First-principles data

crystal & case & method & remark & position of the +3/+2 charge transition level relative to the valence-band maximum of 4H-SiC [eV] \\
\hline
Al incorporated in place of trivalent C (bonded to three Si) near the interface between SiO₂ and basal-plane 4H-SiC & d = 0.9 Å into 4H-SiC, interface 2: SiO₂/C-face 4H-SiC(000-1) & TASK & one site in one model; a metastable level in HSE06; includes a wider rearrangement of the stack; its depth differs with its charge; the same calculation in HSE06 missed its lab check & 0.82 \\